DFT results

compound; space group; method; result
CaAgAl6; P4/mmm, no. 123; DFT-r2SCAN; "field gradient Vzz (Ca) 0.99 ×10²¹ V/m²; field gradient's asymmetry (Ca) 0.00; quadrupole coupling size (Ca) 0.980 MHz; highest NQR line (Ca) 0.210 MHz; field gradient Vzz (Ag) -1.10 ×10²¹ V/m²; field gradient's asymmetry (Ag) 0.00"
Cs3CuSn4; Pmmn; DFT-r2SCAN; calculated least direct gap with spin-orbit coupling 0.98 eV
Mn3Ni4Al; I4/mmm, no. 139; DFT-r2SCAN; "nearest neighbours (Mn–Ni) 2.51 Å; nearest neighbours (Ni–Al) 2.51 Å"
Sc3AgC; I4/mcm, no. 140; DFT-r2SCAN; energy of formation -0.47 eV/atom
CuScW2O8; P-1; DFT-r2SCAN; "field gradient Vzz (Cu) -9.02 ×10²¹ V/m²; field gradient's asymmetry (Cu) 0.23; quadrupole coupling size (Cu) 48.0 MHz; highest NQR line (Cu) 24.2 MHz; field gradient Vzz (Sc) -3.00 ×10²¹ V/m²; field gradient's asymmetry (Sc) 0.98"
C8H4Cl2CuN2S4; C2/m; DFT-HSE06; calculated band gap 0.90 eV
ordered Ba0.5Ca0.5Ga2; Imm2, no. 44; DFT-r2SCAN; "unscreened plasma energy of free electrons 2.52 eV; least unscreened plasma energy over polarisations 2.21 eV; lowest plasmon 12.01 eV; sunlight absorbed by an opaque piece 43 %; daylight through a 10 nm film 12 %; width of hyperbolic range 0.00 eV"
HoI2Cl; C2/m, no. 12; r²SCAN+rVV10 shifted to the HSE06 gap; "refractive index at long wavelengths 1.96; electronic permittivity 3.83; refractive index at 589 nm 2.02; birefringence at long wavelengths 0.097; birefringence at 589 nm 0.117; Abbe number 20"
BaMg2Ni; Cmcm; DFT-r2SCAN; states at the Fermi level 0.65 per eV per atom
MgMnSc4S8; R3m, no. 160; DFT-r2SCAN; "nearest neighbours (Mg–S) 2.44 Å; nearest neighbours (Sc–S) 2.45 Å; nearest neighbours (Mn–S) 2.56 Å"
Sc6Mg2CN; Fm-3m, no. 225; DFT-r2SCAN; "interband ε2 (0.5 eV) 19; interband ε2 (0.75 eV) 17; interband ε2 (1 eV) 14; interband ε2 (1.25 eV) 11; interband ε2 (1.5 eV) 15; interband ε2 (2 eV) 16"
CsTl2TeSe; P21/m, no. 11; r²SCAN+rVV10; "wavelength (dip in reflectance) 530 nm; reflectance (dip in reflectance) 25 %"
Cs4Na2BiSb; P-6m2, no. 187; r²SCAN+rVV10; "hole mass (in the ab plane) 3.2 m_e; hole mass (along c) 3.8 m_e"
Fe3Ni6Zn; P21/m; DFT-r2SCAN; site moments (Zn) -0.04 μB
V4CoGaC2; P-6m2, no. 187; DFT-r2SCAN; "log moment slope with log volume 2.65; hydrostatic bulk modulus 199 GPa"
TbAu2Al2; P4/nmm, no. 129; DFT-r2SCAN; "reflectance (450 nm) 46 %; reflectance (550 nm) 47 %; reflectance (633 nm) 58 %; reflectance (650 nm) 59 %"
Ba4TiN4; P-1, no. 2; DFT-r2SCAN; "mean Bader charge (Ba) 1.30 e; mean Bader charge (Ti) 1.91 e; mean Bader charge (N) -1.78 e"
C8H10N2OS; P-1, no. 2; r²SCAN+rVV10; "shear modulus 5.9 GPa; Young's modulus 15.6 GPa; Poisson ratio 0.33; density 1.44 g/cm³; hydrostatic bulk modulus 13.0 GPa; universal anisotropy index 4.8"
Sc3Ru2Ga; P4/mmm; DFT-r2SCAN; "electrons per atom (filled shells, Ga 4p) 2.4; band centre from the Fermi level (filled shells, Ga 4p) -2.23 eV"
YCo(CN)6 (yttrium hexacyanocobaltate); P63/mmc, no. 194; DFT-r2SCAN; "electron density of states mass 1.6 m_e; effective density of conduction states at 300 K 5e+19 per cm³; distance to the next conduction band 0.06 eV; hole mass 4.6 m_e; hole density of states mass 9.4 m_e; effective density of valence states at 300 K 7.2e+20 per cm³"
Ba5RhBi2; Pbam, no. 55; r²SCAN+rVV10; "elastic constant (C44) 23.3 GPa; elastic constant (C55) 16.1 GPa; elastic constant (C66) 14.7 GPa"
Sr2IrInC; P4/mmm; DFT-HSE06; calculated band gap 0.00 eV
MnAsO4 (manganese(III) arsenate); Pnma, no. 62; r²SCAN+U shifted to the HSE06 gap; "onset of direct absorption at 1 per μm 3.01 eV; calculated onset above band gap 0.08 eV; onset of direct absorption at 10 per μm 3.07 eV; direct absorption at 589 nm 0.00 per μm; efficiency of an ideal solar cell 0.5 μm thick by direct absorption 3.9 %"
ordered Sr0.5Ca0.5NiP; P-3m1, no. 164; DFT-r2SCAN; "plasma frequency 4.56 eV; rms Fermi velocity 4.69 ×10⁵ m/s; resistivity times mean free path 13.5 ×10⁻¹⁶ Ω m²; lowest plasma frequency 0.76 eV; highest plasma frequency 5.56 eV; resistivity times mean free path along best axis 9.23 ×10⁻¹⁶ Ω m²"
ordered InSb0.5As0.5; P-4m2, no. 115; r²SCAN+rVV10; states at Fermi level with spin-orbit coupling 0.00 per eV per atom
BaIr2GeB; I4mm, no. 107; DFT-r2SCAN; "electrons per atom (filled shells, Ge 4p) 3.0; band centre from the Fermi level (filled shells, Ge 4p) -3.63 eV; electrons per atom (filled shells, B 2p) 2.6; band centre from the Fermi level (filled shells, B 2p) -4.13 eV"
Na2TlMnF8; C2/m, no. 12; DFT-HSE06; calculated band gap 3.70 eV
Li2MnVSe4; P2/m, no. 10; DFT-r2SCAN; states at the Fermi level 0.33 per eV per atom
K2NaLuP2; Ibam, no. 72; r²SCAN+rVV10; "mean Bader charge (K) 0.76 e; mean Bader charge (Na) 0.79 e; mean Bader charge (Lu) 1.66 e; mean Bader charge (P) -1.98 e"
Sr3Pd2Sn2; Pbcm, no. 57; DFT-r2SCAN; "mean Bader basin volume (Sr) 21.2 Å³; mean Bader basin volume (Pd) 28.3 Å³; mean Bader basin volume (Sn) 38.1 Å³"
MoAl6; Cmcm, no. 63; DFT-r2SCAN; resistivity times mean free path along worst axis 28.8 ×10⁻¹⁶ Ω m²
La8PtAs3Te4; R-3m; r²SCAN+rVV10; "states at the Fermi level per eV per atom of its element (La 5d) 0.60; states at the Fermi level per eV per atom of its element (La 4f) 0.064; states at the Fermi level per eV per atom of its element (Pt 5d) 0.075; states at the Fermi level per eV per atom of its element (As 4s) 0.002; states at the Fermi level per eV per atom of its element (As 4p) 0.058; states at the Fermi level per eV per atom of its element (Te 5s) 0.003"